r²SCAN gives the (101) surface of CuO (space group P42/mmc) (ending in O over 2 Cu) a γ_surf of 1.0 J m-2.
r²SCAN gives Ti-vacancy-assisted migration of Ti-site Sn in rutile O2Ti (q=-4) a migration barrier along [0 0 1] of 2.23 eV, a peak energy of the highest guest-atom jump of 2.23 eV and an activation barrier for 3D migration (upper bound) of 2.38 eV.